First-principles data

r2SCAN meta-GGA predicts that the (10-10) β-Nb<sub>2</sub>N surface has a surface energy of 2.85 J/m². r2SCAN meta-GGA predicts that the (10-14) facet of rhodochrosite (manganese(II) carbonate) has a surface energy of 0.49 J/m². r2SCAN with the gap of HSE06, with independent particles gives La3SiN4F (space group Pnma) a film's extinction coefficient k at 193 nm of 1.28 and a film's refractive index n at 193 nm of 2.40. r2SCAN meta-GGA gives cubic V<sub>3</sub>Co<sub>20</sub>B<sub>6</sub> (space group Fm-3m, no. 225) a volume of 9.6 Å³ per atom. Boltzmann equation in r2SCAN predicts that ZnGa2GeN4 (space group Pmn21) (temperature: 300, grain: 20) has a mean lattice thermal conductivity at 300 K by the Boltzmann equation in r2SCAN of 92.23 W/(m K), a lattice thermal conductivity in its worst direction at 300 K by the Boltzmann equation in r2SCAN of 88.46 W/(m K), a ratio of the best direction's lattice thermal conductivity to the worst's at 300 K by the Boltzmann equation in r2SCAN of 1.11, a mean width of the phonons, as a share of their frequency, at 300 K by the Boltzmann equation in r2SCAN of 0.45 %, a share of the lattice thermal conductivity that is tunnelling between modes at 300 K by the Boltzmann equation in r2SCAN of 0.25 % and a mean lattice thermal conductivity in r2SCAN at 300 K in grains of 20 nm of 9.63 W/(m K). r2SCAN+rVV10 gives La2O2(CO3) (space group Ama2) a volume of 14.2 Å³ per atom. r2SCAN meta-GGA predicts that ZnZr6N4 (space group Cmcm) has a formation energy of -1.51 eV per atom. r2SCAN meta-GGA predicts that the (110) monoclinic CuP<sub>2</sub>O<sub>6</sub> surface (space group C2/c, no. 15) has a surface energy of 0.48 J/m².